{"compound": "rhombohedral Zn₅Ga₃", "space_group": "R3̄m", "method": "PBE", "remark": "doubtful", "DOS at EF [states/eV per atom]": 0.225}